DFT results

The (110) surface of Ag (space group Fm-3m) (5.7 Å film) was studied in DFT (LDA) (remark: doubtful), where its electronic DOS in a window of about ±0.2 eV centered on the Fermi energy equals 0.308 states/eV per atom.